DFT results

Task: estimate the a calculation of effective masses (r²SCAN on HSE06's structure, without spin-orbit coupling) result for zinc-blende GaN (space group F-43m) (remark: or more).
Answer: minimum CB to CB+1 separation ΔE_min around the CBM 5.00 eV and energy separation to the next conduction band at the CBM 5.00 eV